Calculated properties

Sr3Al2WO9 (P-3m1), holes
functional: HSE06 + spin-orbit coupling
Seebeck coefficient at 900 K (doping 1e+18 per cm³): 823 μV/K
Seebeck coefficient at 900 K (doping 1e+19 per cm³): 625 μV/K
Seebeck coefficient at 900 K (doping 1e+20 per cm³): 428 μV/K
Seebeck coefficient at 900 K (doping 1e+21 per cm³): 240 μV/K

CuAl2AsSe2 (I-4m2), electrons in the conduction band
functional: HSE06 + spin-orbit coupling
Seebeck coefficient at 900 K (doping 1e+18 per cm³): -495 μV/K
Seebeck coefficient at 900 K (doping 1e+19 per cm³): -305 μV/K
Seebeck coefficient at 900 K (doping 1e+20 per cm³): -162 μV/K

TlHg5Cl11 (C2/m), positive charge carriers (holes)
functional: r²SCAN + spin-orbit coupling
Seebeck coefficient at 900 K (doping 1e+18 per cm³): 718 μV/K
Seebeck coefficient at 900 K (doping 1e+19 per cm³): 520 μV/K
Seebeck coefficient at 900 K (doping 1e+20 per cm³): 322 μV/K
Seebeck coefficient at 900 K (doping 1e+21 per cm³): 131 μV/K

La4Ga2O9 cuspidine, positive charge carriers (holes)
functional: hybrid DFT (HSE06)
remark: The holes are so heavy that they may hop rather than move in bands, which the calculation assumes
Seebeck coefficient at 900 K (doping 1e+18 per cm³): 851 μV/K
Seebeck coefficient at 900 K (doping 1e+19 per cm³): 653 μV/K
Seebeck coefficient at 900 K (doping 1e+20 per cm³): 454 μV/K
Seebeck coefficient at 900 K (doping 1e+21 per cm³): 256 μV/K

Ca2Ge7O16 (P-4b2), positive charge carriers (holes)
functional: HSE06 + spin-orbit coupling
remark: The holes are so heavy that they may hop rather than move in bands, which the calculation assumes
Seebeck coefficient at 900 K (doping 1e+18 per cm³): 866 μV/K
Seebeck coefficient at 900 K (doping 1e+19 per cm³): 667 μV/K
Seebeck coefficient at 900 K (doping 1e+20 per cm³): 469 μV/K
Seebeck coefficient at 900 K (doping 1e+21 per cm³): 271 μV/K

Ag2HgSnTe2S2 (Fmm2), positive charge carriers (holes)
functional: HSE06 + spin-orbit coupling
Seebeck coefficient at 900 K (doping 1e+18 per cm³): -66 μV/K
Seebeck coefficient at 900 K (doping 1e+19 per cm³): 152 μV/K
Seebeck coefficient at 900 K (doping 1e+20 per cm³): 296 μV/K
Seebeck coefficient at 900 K (doping 1e+21 per cm³): 117 μV/K

silver thiophosphate (Pmn2_1), positive charge carriers (holes)
functional: HSE06 + spin-orbit coupling
Seebeck coefficient at 900 K (doping 1e+18 per cm³): 678 μV/K
Seebeck coefficient at 900 K (doping 1e+19 per cm³): 480 μV/K
Seebeck coefficient at 900 K (doping 1e+20 per cm³): 287 μV/K
Seebeck coefficient at 900 K (doping 1e+21 per cm³): 123 μV/K

zircon terbium vanadate, positive charge carriers (holes)
functional: hybrid DFT (HSE06)
Seebeck coefficient at 900 K (doping 1e+18 per cm³): 879 μV/K
Seebeck coefficient at 900 K (doping 1e+19 per cm³): 681 μV/K
Seebeck coefficient at 900 K (doping 1e+20 per cm³): 482 μV/K
Seebeck coefficient at 900 K (doping 1e+21 per cm³): 286 μV/K

SrAs2O6 (P-31m), holes
functional: r²SCAN + spin-orbit coupling
remark: The holes are so heavy that they may hop rather than move in bands, which the calculation assumes
Seebeck coefficient at 900 K (doping 1e+18 per cm³): 917 μV/K
Seebeck coefficient at 900 K (doping 1e+19 per cm³): 718 μV/K
Seebeck coefficient at 900 K (doping 1e+20 per cm³): 520 μV/K
Seebeck coefficient at 900 K (doping 1e+21 per cm³): 322 μV/K

strontium hafnate (R-3c), electrons in the conduction band
functional: HSE06 + spin-orbit coupling
Seebeck coefficient at 900 K (doping 1e+18 per cm³): -666 μV/K
Seebeck coefficient at 900 K (doping 1e+19 per cm³): -468 μV/K
Seebeck coefficient at 900 K (doping 1e+20 per cm³): -280 μV/K
Seebeck coefficient at 900 K (doping 1e+21 per cm³): -129 μV/K

Sr4Cu2O7 (P2_1/c), electrons in the conduction band
functional: HSE06 + spin-orbit coupling
Seebeck coefficient at 900 K (doping 1e+18 per cm³): -762 μV/K
Seebeck coefficient at 900 K (doping 1e+19 per cm³): -564 μV/K
Seebeck coefficient at 900 K (doping 1e+20 per cm³): -365 μV/K
Seebeck coefficient at 900 K (doping 1e+21 per cm³): -164 μV/K

hafnium carbodiimide (Pbcn), positive charge carriers (holes)
functional: HSE06 + spin-orbit coupling
Seebeck coefficient at 900 K (doping 1e+18 per cm³): 717 μV/K
Seebeck coefficient at 900 K (doping 1e+19 per cm³): 518 μV/K
Seebeck coefficient at 900 K (doping 1e+20 per cm³): 322 μV/K
Seebeck coefficient at 900 K (doping 1e+21 per cm³): 139 μV/K

ordered W0.5Mo0.5Se2 (P-6m2), electrons in the conduction band
functional: HSE06 + spin-orbit coupling
Seebeck coefficient at 900 K (doping 1e+18 per cm³): -709 μV/K
Seebeck coefficient at 900 K (doping 1e+19 per cm³): -518 μV/K
Seebeck coefficient at 900 K (doping 1e+20 per cm³): -324 μV/K
Seebeck coefficient at 900 K (doping 1e+21 per cm³): -148 μV/K

lanthanum yttrium oxide (P2_1/m), positive charge carriers (holes)
functional: r²SCAN + spin-orbit coupling
Seebeck coefficient at 900 K (doping 1e+18 per cm³): 831 μV/K
Seebeck coefficient at 900 K (doping 1e+19 per cm³): 632 μV/K
Seebeck coefficient at 900 K (doping 1e+20 per cm³): 434 μV/K
Seebeck coefficient at 900 K (doping 1e+21 per cm³): 236 μV/K

NaNdS2 (R-3m), electrons in the conduction band
functional: hybrid DFT (HSE06)
Seebeck coefficient at 900 K (doping 1e+18 per cm³): -672 μV/K
Seebeck coefficient at 900 K (doping 1e+19 per cm³): -474 μV/K
Seebeck coefficient at 900 K (doping 1e+20 per cm³): -279 μV/K
Seebeck coefficient at 900 K (doping 1e+21 per cm³): -113 μV/K

CaSO4·2H2O gypsum, electrons in the conduction band
functional: r²SCAN + spin-orbit coupling
Seebeck coefficient at 900 K (doping 1e+18 per cm³): -559 μV/K
Seebeck coefficient at 900 K (doping 1e+19 per cm³): -362 μV/K
Seebeck coefficient at 900 K (doping 1e+20 per cm³): -176 μV/K